Calculated properties

rMS-RPBEl gives a (010)-oriented CaRh2B2 surface in Fddd, No. 70 (d_slab = 4.6 Å) (remark: doubtful: it includes the strain energy of another functional's geometry) a surface energy of 1.64 J m⁻².

r²SCAN-L gives TiMo2Ge6 in C222, No. 21 a mean density of states in a window of roughly ±0.4 eV centred on EF of 0.405 states/eV per atom.